First-principles data

Pd7Fe (space group Fm-3m, No. 225), (110) biaxial strain, ε = +0.75% | PBEsol+DMFT | largest paramagnetic-state d-shell local moment at long times 3.143 μ_B | instantaneous d-shell moment (maximum over sites) 3.233 μ_B
Al2Ni4IrRuC (space group P4/mmm, No. 123), +3.6% axial strain in the [110] direction | PBEsol+DMFT | largest paramagnetic-state d-shell local moment at long times 0.130 μ_B | instantaneous d-shell moment (maximum over sites) 1.490 μ_B | quasiparticle mass enhancement 1.318
GdMnRuGa2 (space group I-4m2) | PBEsol+DMFT | largest paramagnetic-state d-shell local moment at long times 3.151 μ_B | instantaneous d-shell moment (maximum over sites) 3.406 μ_B
Mn2AlB2 MAB phase (space group Cmmm), -1% uniaxial strain along [001] | PBEsol+DMFT | largest paramagnetic-state d-shell local moment at long times 0.398 μ_B | instantaneous d-shell moment (maximum over sites) 1.843 μ_B | quasiparticle mass enhancement 1.547
layered perovskite Sr2MoO4 (space group I4/mmm) | PBEsol+DMFT | largest paramagnetic-state d-shell local moment at long times 0.862 μ_B | instantaneous d-shell moment (maximum over sites) 1.851 μ_B | quasiparticle mass enhancement 2.026
RuCrP (space group Pnma, No. 62), (001) biaxial strain, ε = +0.8% | PBEsol+DMFT | largest paramagnetic-state d-shell local moment at long times 3.276 μ_B | instantaneous d-shell moment (maximum over sites) 3.569 μ_B
ZrTiVN3 (space group P3m1), -3% biaxial strain in the (11-20) plane | PBEsol+DMFT | largest paramagnetic-state d-shell local moment at long times 1.117 μ_B | instantaneous d-shell moment (maximum over sites) 2.036 μ_B | quasiparticle mass enhancement 2.213
NiCoMnV (space group Pmmm, No. 47) | PBEsol+DMFT | largest paramagnetic-state d-shell local moment at long times 1.209 μ_B | instantaneous d-shell moment (maximum over sites) 2.292 μ_B | quasiparticle mass enhancement 2.180